{"formula": "formation of the ion–neutral complex SnH2⁺ from SnH2Br by electron impact in the gas phase (other products: Br + 2e⁻)", "xc": "r²SCAN-D4//ωB97X-D3(BJ)", "remark": "not checked against measurements", "0 K thermochemical limit for the reaction [eV]": 10.37}
{"formula": "two-atom system of uncharged N and Rb in free space", "case": "ΔE = E_pair − ΣE_atom, lowest electronic state identified", "xc": "scalar-relativistic MP2", "remark": "not checked against measurements", "pair potential V(r) at r = 0.15 Å [eV]": 8686.5, "pair potential V(r) at r = 0.2 Å [eV]": 5034.3, "pair potential V(r) at r = 0.25 Å [eV]": 3260.5, "pair potential V(r) at r = 0.3 Å [eV]": 2186.9, "pair potential V(r) at r = 0.35 Å [eV]": 1497.5, "pair potential V(r) at r = 0.4 Å [eV]": 1054.7}
{"formula": "Heusler Ni2ZrGa", "case": "r2SCAN-relaxed structure", "xc": "PBEsol + Boltzmann transport with a constant mean free path", "remark": "the same calculation in r2SCAN missed its lab check; the lattice has imaginary phonons at 295 K in one or more functionals; the mean Hall coefficient's sign depends on the scattering that is assumed", "initial slope dρ_H/dB of the ordinary Hall resistivity at 295 K (negative if electron-like) [×10⁻¹⁰ m³/C]": -0.085}
{"formula": "polar orthorhombic (space group No. 29) Hf0.5Zr0.5O2 co-substituted with La (6.25% of cation sites) and Ce (3.12% of cation sites) plus compensating O-site vacancies (1.56% of O sites)", "case": "fully relaxed, single Zr15Hf14La2CeO63 SQS", "xc": "r²SCAN+rVV10", "remark": "not checked against measurements", "theoretical band-gap energy (counting any defect levels) [eV]": 2.4}
{"formula": "reaction Ti(C6H6)2* → Ti(cyclo[CCHCHCHCHCH])(C6H6)* + H* on Si-terminated C54-TiSi2(111)", "xc": "RPBE//rev-vdW-DF2", "energy of the activated complex relative to the reactant in the gas phase [eV]": 0.99}
{"formula": "SiO2 in non-crystalline form", "case": "reaction Si-O + H2 → Si-H + H-O of one molecule with one Si-O bond, minimum encountered when sampling such bonds", "xc": "PBE0-D3(BJ) on r²SCAN+rVV10 geometries", "remark": "the same calculation in r2SCAN+rVV10 missed its lab check on reaction energies; a learned potential made the glass", "reaction energy ΔE referenced to the isolated molecule and the bare glass, negative if favorable [eV]": 0.15}
{"formula": "Ni(100) + 12.5 S/nm² (adsorbed on the bare surface)", "case": "reaction 1/2 S2(g) → S(surface), simulation cell with a 0.96 nm² cross-section parallel to the surface", "xc": "RPBE//r²SCAN+rVV10", "remark": "r2SCAN+rVV10 missed its lab check; a rebuilt layer, which a real surface needn't reach; its electronic state is in doubt; this coverage is unstable against its neighbours, or a lower structure was missed", "mean differential reaction energy over the range from zero to this coverage [eV]": -1.81, "coverage-averaged reaction energy, 8.3 nm⁻² → this coverage [eV]": -0.45}
{"formula": "two-atom system of uncharged Se and Ir in free space", "case": "ΔE = E_pair − ΣE_atom, lowest electronic state identified", "xc": "scalar-relativistic LDA", "remark": "not checked against measurements; lacks spin-orbit coupling, which matters here", "pair potential V(r) at r = 1.8 Å [eV]": -2.926, "pair potential V(r) at r = 2 Å [eV]": -5.172}
{"formula": "SiGe (F-43m) at 6.25% N occupancy of the Ge site (1.5×10²¹ N atoms per cm³)", "case": "ordered alloy at its undoped r2SCAN lattice constants, regularly spaced neutral dopants with local 3m symmetry, without spin-orbit effects", "xc": "HSE06 on r²SCAN geometries", "remark": "not checked against measurements; another form is close in energy, and other methods may prefer it", "CBM weight on N [%]": 5.1, "conduction-band-edge spin splitting ΔEc (minority − majority) [eV]": -0.236}
{"formula": "an isolated pair of neutral Fe and Tl atoms", "case": "lowest electronic state found, positive if the Tl end is positive", "xc": "scalar-relativistic r²SCAN", "μ at 2.4 Å separation [D]": 0.07}
{"formula": "CCCC* dissociation into CCC* and C* on the Al/Ir-terminated IrAl(110) surface", "xc": "r²SCAN+rVV10//rev-vdW-DF2", "remark": "the same calculation in rev-vdW-DF2 missed its lab check", "ETS − EIS, with the adsorbed reactant as initial state [eV]": 2.54}
{"formula": "formation of 2 OH* from H2O* and O* on the Co/Si-terminated (110) facet of CoSi2", "xc": "harmonic transition-state theory on rev-vdW-DF2", "remark": "this method missed its lab check on barriers", "log10 of the site-normalized forward rate constant in s⁻¹ at unit coverages, 200 °C": 11.3, "log10 of the site-normalized forward rate constant in s⁻¹ at unit coverages, 300 °C": 11.3, "log10 of the site-normalized forward rate constant in s⁻¹ at unit coverages, 400 °C": 11.3, "log10 of the reverse reaction rate per site in s⁻¹ at unit coverages and 300 °C": 10.0}
{"formula": "reaction SiCl* + H* → HCl* + Si* on Si-terminated tetragonal MoSi2(112) precovered with 7.3 Si per nm²", "case": "1.24 nm² of surface per periodic cell", "xc": "RPBE//rev-vdW-DF2", "remark": "the surface itself rearranges; the layer rearranges into a lower form than its reference; the barrier may be too high, as the path starts above the reactants' lowest state; the search may have missed a lower arrangement of the layer", "E_act vs. separately adsorbed reactants [eV]": 1.93, "reverse activation energy relative to the separately adsorbed products [eV]": 0.37}
{"formula": "polar Pca2₁ phase of ZrO2 with 12.5 cat.% Ga and compensating vacancies on 3.12% of O sites", "case": "(001) thin film under 0% epitaxial strain, equal biaxial, one Zr28Ga4O62 SQS supercell, single-domain, Cartesian 1 along the longest lattice vector of the polar cell, 3 along +P with fluorite as the zero of polarization", "xc": "r²SCAN+rVV10", "remark": "the polar phase is strongly distorted", "clamped-ion term e33^(0) [C m⁻²]": 0.40, "internal-relaxation part of the piezoelectric stress coefficient e33 [C m⁻²]": -1.62, "C33 (clamped-ion) [GPa]": 431}
{"formula": "bare Cu(111)", "case": "Co(CO)3(NO) adsorbed, 0.88 nm² cell, gas at 10 Pa", "xc": "transition-state theory on rev-vdW-DF2//r²SCAN+rVV10", "remark": "this method missed its lab check on desorption", "log10 θ_mol,eq (fractional, non-reactive) at 250 °C": -9.7}
{"formula": "pseudomorphic Pd on Ta(100)", "case": "2 monolayers", "xc": "r²SCAN+rVV10", "work function [eV]": 4.57, "shortest bond from the contact layer to a substrate Ta atom [Å]": 2.66, "net atomic charge from Bader analysis, per first-layer atom [e]": -0.72, "absolute Hirshfeld spin moment per atom of the top layer [μB]": 0.00, "top-layer εd relative to EF [eV]": -1.76}
{"formula": "In4AsP3", "sg": "P-43m", "case": "interstitial F, an ordered alloy", "xc": "DD-RSH-CAM", "minimum F–P interatomic distance in charge state +1 [Å]": 1.65, "minimum F–In interatomic distance in charge state -1 [Å]": 2.37}
{"formula": "substitutional defect Ge_Sn in an unsupported 1T-SnS2 sheet one monolayer thick", "xc": "HSE06", "remark": "such sites, shapes and spins missed their lab check", "total spin magnetisation (q = -2) [μB]": 0.0, "dNN(Ge–S), q = -2 [Å]": 2.69, "Bader charge on Ge (q = -2) [e]": 0.99}
{"formula": "bixbyite In2O3", "sg": "Ia-3", "case": "Ni_In, most stable configuration of each charge state", "xc": "r2SCAN", "remark": "not checked against measurements", "relaxation volume at charge -1, Fermi level at the top of the valence band [Å3]": -5.5, "V_rel (q = -1, EF = CBM) [Å3]": -10.9}
{"formula": "SiBrI2* → SiI2* + Br* on the Si-terminated tetragonal WSi2(112) surface", "xc": "harmonic transition-state theory on rev-vdW-DF2", "remark": "this method missed its lab check on barriers; a pose with a barely broken bond is lower; the saddle has no imaginary mode on a rigid slab", "log10 of the reverse reaction rate per site in s⁻¹ at unit coverages and 300 °C": 7.2}
{"formula": "C", "sg": "Fd-3m", "case": "Na on C's site, neutral, 3 unpaired electrons", "xc": "PBEsol", "remark": "from a small supercell, whose images affect the defect strongly; rough, as a distortion around the defect is nearly unstable", "on-site IFC of Na (softest axis) [eV/Å²]": 15.7, "intermediate principal value of the onsite force-constant tensor Φii of the sodium atom [eV/Å²]": 18.8, "Na self-force constant along the stiffest principal axis [eV/Å²]": 18.8}
{"formula": "low-density a-InGaZnO4 (ρ = 4.75 g/cm³)", "case": "In atom (bonded to 5 O; 3.10 Å from the defect) at interstitial H (charge -1; as H on metal; nearest metals In at 1.8 Å, Ga at 2.8 Å, In at 3.1 Å, In at 3.1 Å and Zn at 3.2 Å)", "xc": "r2SCAN", "remark": "not checked against measurements; a learned potential made the glass; usually not the lowest form at this charge; without the cell's charged background, about 0.2 eV higher per unit of positive charge; with the core hole its sign may differ", "initial-state In 1s core-level binding energy shift relative to the In average in the defect-free film [eV]": -0.63, "change in the atom's initial-state In 1s binding energy on introducing the defect [eV]": -0.23}
{"formula": "tetragonal (P42/nmc) ZrO2 doped with 6.25 at.% Ce (cation basis)", "case": "εxx = εyy = -3% referred to the polar phase's (111) plane, this phase's own lowest-energy orientation, one SQS realization, Zr30Ce2O64", "xc": "PBEsol", "remark": "the same calculation in r2SCAN+rVV10 missed its lab check; the tetragonal cell is distorted, and is tetragonal only on average", "energy relative to the polar orthorhombic Pca2_1 film [meV per formula unit]": -43.1}
{"formula": "Al4Ca", "sg": "I4/mmm", "case": "Al_i, most stable open-site configuration found, dumbbells excluded", "xc": "RPBE + dilute-defect thermodynamics with r²SCAN vibrations", "remark": "not checked against measurements", "log₁₀ of the thermal-equilibrium defect concentration per lattice site at 400 °C at exact stoichiometry": -11.8, "log10 of the equilibrium defect concentration per lattice site at 400 °C with 0.2 at.% excess Al": -11.2, "log10 of the equilibrium defect concentration per lattice site at 400 °C with 0.2 at.% excess Ca": -14.4}